First-principles data

Within r2SCAN molecular dynamics, one impact of a neutral 5 eV Cl atom on Si(100)-2×1 fully covered by Br-Si-Si-Br dimers (incident at 0° to the surface normal, trajectory 0.93 Å from Br (height 2.1 Å above the top) and 0.70 Å from a top-level Si, 0 K slab) (remark: not checked against measurements; one trajectory, not a mean) is found to have a kinetic energy of the reflected Cl of 1.36 eV, a share of its energy that the reflected Cl keeps of 27.2 %, an exit angle of the reflected Cl (from the normal) of 52 degrees and a scattering angle of the reflected Cl (from its incident direction) of 128 degrees.
Within HISS, a missing As atom near the Al2O3/In0.5Ga0.5As(001) interface, As-terminated on the In0.5Ga0.5As side (site 6.8 Å inside In0.5Ga0.5As from interface 1, where the upper (001) face of In0.5Ga0.5As, terminated by As, meets Al2O3, with 2 Ga and 2 In nearest neighbours) (remark: one site in one model; one charge is only metastable; the defect moves or rebonds away from this site; includes a wider rearrangement of the stack; not converged with the cell's size; the same calculation in HSE06 missed its lab check) is found to have a transition level above valence band of In0.5Ga0.5As (-2/-3) of 0.89 eV.
Within LAK on r2SCAN geometries, an O atom (bonded to 1 In, 1 Ga and 2 Zn; 2.54 Å from the defect) at an O vacancy holding two H (charge 0; as two H on metals; the missing O was bonded to 3 In and 1 Zn; nearest metals In at 2.0 Å, Zn at 2.3 Å, In at 2.5 Å, In at 2.5 Å and Zn at 2.6 Å) in amorphous multicomponent oxide with In, Ga and Zn cations in a mole ratio of 2:1:3 (remark: such values missed their lab check; a learned potential made the glass) is found to have a quadrupole coupling C_Q of ¹⁷O of 2.00 MHz.
Within DFT-r2SCAN, an O atom (bonded to 3 In and 2 Zn; 3.43 Å from the defect) at interstitial H (charge +1; as a hydroxyl; nearest metals Zn at 2.5 Å, In at 2.6 Å, In at 2.6 Å, In at 3.3 Å and Zn at 3.4 Å) in amorphous multicomponent oxide with In, Ga and Zn cations in a mole ratio of 4:1:1 (remark: such values missed their lab check; a learned potential made the glass) is found to have a quadrupole coupling C_Q of ¹⁷O of -1.88 MHz and a field-gradient asymmetry η of 0.70.
Within DD-RSH-CAM, the point defect Ir_{Hf} in baddeleyite-type hafnium oxide is found to have a distance from the Ir atom to its nearest neighbour, O (charge -5) of 1.92 Å and a displacement of the Ir atom from the lattice site (charge -5) of 1.42 Å.
Within DFT-r2SCAN, an O atom (bonded to 3 Ga; 2.81 Å from the defect) at interstitial H (charge -1; as a hydroxyl; nearest metals Ga at 2.2 Å, Ga at 2.4 Å, In at 2.7 Å, In at 3.0 Å and Ga at 3.2 Å) in amorphous In-Ga-O with In:Ga = 1:5 (remark: not checked against measurements; a learned potential made the glass; metals trap two of the electrons, and in HSE06 such forms are almost never as stable as charge +1; includes a lasting rearrangement of the glass; without the cell's charged background, about 0.2 eV higher per unit of positive charge; with the core hole its sign may differ) is found to have an initial-state O 1s binding-energy shift (relative to its element's mean in the defect-free film) of 0.10 eV and an initial-state O 1s binding-energy shift (relative to the same atom without the defect) of 0.03 eV.
Within HSE06 ΔSCF on r2SCAN geometries, an In atom (neighbours O at 2.07, 2.07, 2.10 and 2.19 Å; H at 1.90 Å; nearest metal Ga at 3.29 Å; 1.9 Å from the defect) at an O vacancy holding two H (charge 0; as two H on metals; the missing O was bonded to 3 In and 1 Ga; nearest metals In at 1.9 Å, In at 2.1 Å, Ga at 2.4 Å, In at 2.5 Å and In at 3.9 Å) in amorphous In-Ga-O with In:Ga = 1:1 (remark: not checked against measurements; a learned potential made the glass) is found to have a core-level In 3d binding-energy shift (relative to its element's mean in the defect-free film) of 0.10 eV.
The band of the Ti-Cl stretch of Cl bonded to Ti (one mode per cell) at the reacting site before the step TiCl3* → TiCl2* + Cl* (earlier: TiCl4 dissociates at its bond to Cl) on pristine Rh(111) (A_cell = 1.0 nm²) was studied in rev-vdW-DF2 (remark: not checked against measurements), where its infrared intensity (per cell, field normal to the surface) equals 29 km/mol.
Within r2SCAN molecular dynamics, the recoil ejection of Ga(OH) from the surface of amorphous InGaZnO4 bearing OH, in a rearranged configuration (E_recoil = 16.61 eV applied to Ga(OH) as a whole along the outward surface normal, 3 Ga-O surface bonds, Ga 2.48 Å below the topmost atom, 1.16 nm² cell, 0 K, single trajectory, desorbing fragment = kicked atoms and any ligands dragged along, minus those lost) (remark: may be off, as the trajectory didn't conserve energy well; a learned potential made the glass) is found to have a kinetic energy of the departing fragment along the normal (at 8.73 fs) of 15.32 eV, a kinetic energy of the departing fragment along the normal (at 17.73 fs) of 12.93 eV, a kinetic energy of the departing fragment along the normal (at 28.23 fs) of 10.15 eV, a kinetic energy of the departing fragment along the normal (at 38.73 fs) of 7.84 eV, a kinetic energy of the departing fragment along the normal (at 52.23 fs) of 5.76 eV and a kinetic energy of the departing fragment along the normal (at 65.73 fs) of 4.95 eV.
H abstraction from adsorbed Mo(acac)3, giving Mo(CH3C(O)CC(CH3)O)(acac)2* and H*, on molybdenum(110) bearing an H precoverage of 9.1 nm⁻² (1.75 nm² cell, acac: acetylacetonate) was studied in harmonic transition-state theory on r2SCAN+rVV10//rev-vdW-DF2 (remark: the same calculation in rev-vdW-DF2 missed its lab check on clean surfaces' barriers; may be too fast, as any rise to the separated fragments isn't counted), where its log10 of the forward rate constant in s⁻¹ (200 °C) equals 8.0, its log10 of the forward rate constant in s⁻¹ (300 °C) equals 8.9, its log10 of the forward rate constant in s⁻¹ (400 °C) equals 9.6 and its log10 of the reaction probability per collision from the gas (300 °C, if the layer doesn't block it) equals 0.0.
Within PBE0-D3(BJ)//ωB97X-D3(BJ), the gas-phase dissociative electron attachment e⁻ + Hf(NMe2)3(OAc) → Hf(NMe2)3 + OAc⁻ (remark: not checked against measurements) is found to have a thermochemical threshold energy at 0 K of 2.59 eV.
The point defect Cu_{Ti} in rutile titanium dioxide (N↑ − N↓ equivalent to 2 μB at q = -1 and 1 μB at q = -2) was studied in HSE06 + one-dimensional multiphonon theory (remark: depends on the cell's size; the host also self-traps holes; other routes probably dominate; such values missed their lab check badly, and real capture can be far faster), where its direct multiphonon capture cross-section at 300 K (hole capture at charge -2) equals 3.2e-17 cm², its direct multiphonon capture cross-section at 150 K (hole capture at charge -2) equals 5.9e-17 cm², its direct multiphonon capture cross-section at 450 K (hole capture at charge -2) equals 2.2e-17 cm², its direct multiphonon capture coefficient at 300 K (hole capture at charge -2) equals 2.3e-10 cm³/s and its activation energy of the capture cross-section near 300 K (hole capture at charge -2) equals -0.02 eV.